Simulation summary

transition-state theory on optB88-vdW//r²SCAN+rVV10 gives the reaction aniline → NHPh* + H* (by N-H scission, opening one of the surface's Si-O bonds) on low-cristobalite SiO<sub>2</sub>(101) carrying 4.9 surface-bound NH<sub>2</sub> species per nm² (1.63 nm² slab cell, gas phase at 10 Pa) (remark: r2SCAN+rVV10 missed its lab check on sticking probabilities; the slab has a lower form; the surface is metastable, as it has a lower form; with estimated vibrations) a log k (base 10, k in s⁻¹) for the surface reaction from the adsorbed state at 250 °C of -8.5.

transition-state theory on rev-vdW-DF2//r²SCAN+rVV10 gives the reaction N-H* + Ru(PhEt)(Et-chd) → N-Ru(Et-chd)(PhEt·H)* (Ru(PhEt)(Et-chd) = (1-ethyl-1,4-cyclohexadiene)(ethylbenzene)ruthenium) at a full inhibitor layer of acetylacetone (enol) (bound by Hacac + NH2* → C5H7O2* + NH3; 3.4 per nm²) on amorphous Si3N4 with 4.3 NH2 and 4.3 NH per nm² (1.16 nm² cell, gas at 10 Pa) (remark: not checked against measurements; crowded by its periodic images; from a constrained structure, not a true saddle; its edge-sharing tetrahedra may be unusually reactive; one patch of a glass that a learned potential made; the slab has a lower form; with estimated vibrations) a log k (base 10, k in s⁻¹) for the surface reaction from the adsorbed state at 250 °C of -65.7.